Computed values

Ge3HfO8 [P2/c] / r²SCAN / atomic volume 9.7 Å³ per atom
AlLaNb4O14SiSr3 [P2_1] / r²SCAN / ε∞ (r2SCAN) 5.81
CaMgS2 [Pmmn] / HSE / theoretical smallest valence-to-conduction band separation at the same k-point 3.84 eV
GeO4Sr2 [Fd-3m] / HSE / theoretical smallest valence-to-conduction band separation at the same k-point 3.30 eV